## monoclinic HfO2 (space group P21/c, monoclinic), Nb(Hf)-Sn(Hf), charge -2, spin 1/2, about C1 symmetry, nucleus: Hf with 7 O at 2.04 to 2.25 Å, 3.54 Å from the atom with the most spin
PBEsol on HSE06 geometries results
net spin within the atom's Voronoi cell: 0.004 electrons

## zinc blende SiGe, Fe(Si), an ordered alloy, charge -1, spin 5/2, about Td symmetry, nucleus: Si with 4 Ge at 2.39 to 2.40 Å, 3.93 Å from the atom with the most spin, mean of 12 alike
HSE06 results
remark: the ground state is unsure
net spin within the atom's Voronoi cell: 0.028 electrons
s-projected spin magnetization within the atom's PAW sphere: 0.002 electrons
p contribution to the site's PAW-sphere spin magnetisation: 0.008 electrons
atomic d spin population ρd (PAW sphere): 0.002 electrons

## 4H-SiC, pair made of arsenic incorporated on the silicon sublattice and vanadium incorporated on the silicon sublattice, 4H polytype, charge 0, spin 1, on the hexagonal site of Si and the quasi-cubic site of Si, about Cs symmetry, nucleus: Si with 4 C at 1.85 to 1.90 Å, 3.02 Å from the atom with the most spin, mean of 2 alike
DD-PBE0 on HSE06 geometries results
net spin within the atom's Voronoi cell: 0.010 electrons

## A-type La2O3, Ti(La), charge 0, spin 1/2, about Cs symmetry, nucleus: La with 7 O at 2.37 to 2.79 Å, 3.95 Å from the atom with the most spin, mean of 2 alike
r2SCAN on HSE06 geometries results
net spin within the atom's Voronoi cell: 0.005 electrons